Computed values

[r2SCAN+rVV10] C23H22O5 (P1, no. 1): average net Bader charge per C atom = 0.19 e, average net Bader charge per H atom = 0.07 e, average net Bader charge per O atom = -1.19 e